Calculated properties

LDA run on NiS, (001) film, about 14 Å thick finished: workfunction = 5.40 eV
PBEsol run on lanthanum tritelluride, two-dimensional crystal finished: workfunction = 5.46 eV
PBEsol run on alpha-MoSi2 [I4/mmm], (110) surface, 13.5 Å film finished: workfunction = 4.25 eV [expt.: MoSi2 (I4/mmm): work function = 4.73 eV]
PBE run on Ni2Cu3(001) surface [C2/m], 12.1 Å film finished: workfunction = 4.54 eV
PBE run on ordered RuGe0.5Si0.5(001) surface [P2_1], 9.7 Å film finished: workfunction = 4.53 eV
r²SCAN run on MgCuO3 [R-3], (0001) surface, 13.7 Å film finished: workfunction = 7.68 eV
PBE run on Li2AgSn2(001) surface [I4_1/amd], 9.9 Å film finished: workfunction = 3.85 eV
PBE run on ZrTiSi2 [Pmn21], (010) surface, 20.1 Å film finished: workfunction = 2.55 eV